Simulation summary

tetragonal CuGaSe<sub>2</sub>(103) with a cubic LiCl(100) overlayer / r2SCAN+rVV10 / work of interfacial separation 0.196 J m⁻² / minimum atom–atom distance between film and substrate 2.34 Å / interfacial dipole energy -1.02 eV
Mo(110)/Mo<sub>2</sub>N(100) (anti-anatase structure) interface / r2SCAN+rVV10 / work of separation (WoS) 4.50 J m⁻² / work of adhesion (capped at twice the metal surface energy) 4.50 J m⁻² / θ<sub>c</sub> 70.5 ° / interface distance d<sub>int</sub> 2.22 Å
cubic BaTe(100) with a cubic NaF(100) overlayer, fit 2 / r2SCAN+rVV10 / work of interfacial separation 0.325 J m⁻² / minimum atom–atom distance between film and substrate 2.88 Å / interfacial dipole energy -0.979 eV
F-43m CdS(110) on P-4m2 AlGaAs2(100) [zincblende (110)] / r2SCAN+rVV10 / work of interfacial separation 1.71 J m⁻² / minimum atom–atom distance between film and substrate 2.30 Å / interfacial dipole energy -0.0906 eV
cubic ScPd<sub>3</sub>(100) with a tetragonal V<sub>8</sub>N(100) overlayer / r2SCAN+rVV10 / work of interfacial separation 4.64 J m⁻² / minimum atom–atom distance between film and substrate 2.37 Å / ΔΦ (V<sub>8</sub>N relative to ScPd<sub>3</sub>) 0.0575 eV
rhombohedral Ba<sub>3</sub>As<sub>2</sub>O<sub>8</sub>(0001) with a cubic SrCl<sub>2</sub>(111) overlayer / r2SCAN+rVV10 / work of interfacial separation 0.189 J m⁻² / minimum atom–atom distance between film and substrate 3.33 Å / interfacial dipole energy 0.108 eV
antifluorite K<sub>2</sub>Te(111) with a trigonal PtSe<sub>2</sub>(0001) overlayer / r2SCAN+rVV10 (remark: this method failed a lab check: work of separation) / work of interfacial separation 0.274 J m⁻²
orthorhombic ZrGe<sub>2</sub>(010) with a fcc Rh(100) overlayer / r2SCAN+rVV10 / work of interfacial separation 5.39 J m⁻² / minimum atom–atom distance between film and substrate 2.46 Å / ΔΦ (Rh relative to ZrGe<sub>2</sub>) 0.845 eV
cubic CdF<sub>2</sub>(111) with a tetragonal TaAs(103) overlayer / r2SCAN+rVV10 (remark: this method failed a lab check: work of separation) / work of interfacial separation 0.955 J m⁻²
Nb(110)/ZrO<sub>2</sub>(001) (tetragonal zirconia structure) interface / r2SCAN+rVV10 (remark: this method failed a lab check: a work of adhesion's change between two substrates) / work of separation (WoS) 2.57 J m⁻² / work of adhesion (capped at twice the metal surface energy) 2.57 J m⁻² / θ<sub>c</sub> 87.9 °
C2/m Ga2O3(100) on C2/m Al2O3(100) / r2SCAN+rVV10 / work of interfacial separation 1.72 J m⁻² / minimum atom–atom distance between film and substrate 1.97 Å / interfacial dipole energy -0.183 eV
fcc Cu(111) with an orthorhombic PtGe(101) overlayer, fit 3 / r2SCAN+rVV10 / work of interfacial separation 2.91 J m⁻² / minimum atom–atom distance between film and substrate 2.44 Å / ΔΦ (PtGe relative to Cu) -0.0534 eV
monoclinic SrBi<sub>2</sub>O<sub>4</sub>(100) with a cubic KCl(100) overlayer / r2SCAN+rVV10 / work of interfacial separation 0.216 J m⁻² / minimum atom–atom distance between film and substrate 3.19 Å / interfacial dipole energy -0.0565 eV
tetragonal AgInSe<sub>2</sub>(110) with a cubic Xe(110) overlayer / r2SCAN+rVV10 / work of interfacial separation 0.213 J m⁻² / minimum atom–atom distance between film and substrate 3.59 Å / interfacial dipole energy -0.427 eV
tetragonal AlGaAs<sub>2</sub>(100) [zincblende (110)] with a cubic NaBr(100) overlayer / r2SCAN+rVV10 / work of interfacial separation 0.233 J m⁻² / minimum atom–atom distance between film and substrate 2.62 Å / interfacial dipole energy -0.834 eV
cubic CoAl<sub>2</sub>O<sub>4</sub>(100) with a spinel Co<sub>3</sub>O<sub>4</sub>(100) overlayer / r2SCAN+rVV10 / work of interfacial separation 6.09 J m⁻² / minimum atom–atom distance between film and substrate 1.89 Å / interfacial dipole energy -0.506 eV
rhombohedral AlF<sub>3</sub>(10-11) with a hexagonal Co(0001) overlayer / r2SCAN+rVV10 (remark: this method failed a lab check: work of separation) / work of interfacial separation 0.655 J m⁻²
cubic InSb(110) with a tetragonal SnO<sub>2</sub>(100) overlayer / r2SCAN+rVV10 / work of interfacial separation 0.944 J m⁻² / minimum atom–atom distance between film and substrate 2.16 Å / interfacial dipole energy 1.44 eV
cubic LiCl(100) with a tetragonal MoSi<sub>2</sub>(001) overlayer / r2SCAN+rVV10 (remark: this method failed a lab check: work of separation) / work of interfacial separation 0.304 J m⁻²
sillenite Bi<sub>12</sub>GeO<sub>20</sub>(100) with a cubic TaN(100) overlayer / r2SCAN+rVV10 (remark: this method failed a lab check: work of separation) / work of interfacial separation 2.35 J m⁻²
hexagonal AgCoO<sub>2</sub>(10-10) with a tetragonal GeO<sub>2</sub>(110) overlayer / r2SCAN+rVV10 / work of interfacial separation 0.484 J m⁻² / minimum atom–atom distance between film and substrate 2.54 Å / interfacial dipole energy 0.466 eV
tetragonal Mo<sub>5</sub>Ge<sub>3</sub>(110) with a cubic LaPd<sub>3</sub>(110) overlayer / r2SCAN+rVV10 / work of interfacial separation 3.24 J m⁻² / minimum atom–atom distance between film and substrate 2.38 Å / ΔΦ (LaPd<sub>3</sub> relative to Mo<sub>5</sub>Ge<sub>3</sub>) -0.665 eV
cubic SrTiO<sub>3</sub>(100) with an α-Ta(110) overlayer / r2SCAN+rVV10 (remark: this method failed a lab check: work of separation) / work of interfacial separation 3.03 J m⁻²
Pt(001)/LaInO<sub>3</sub>(001) (orthorhombic perovskite structure) interface / r2SCAN+rVV10 (remark: this method failed a lab check: a work of adhesion's change between two substrates) / work of separation (WoS) 1.99 J m⁻² / work of adhesion (capped at twice the metal surface energy) 1.99 J m⁻² / θ<sub>c</sub> 102 °